Computed values

Calculations on BaSrSbVO6 [F-43m] with PET-OMat-S (machine-learned potential) (remark: doubtful: the cell and its end members may not have kept one structure) yield an energy of mixing ΔE_mix (reference states: Ba₂SbVO₆ and Sr₂SbVO₆, both in space group Fm3̄m) of 5.824 meV atom⁻¹.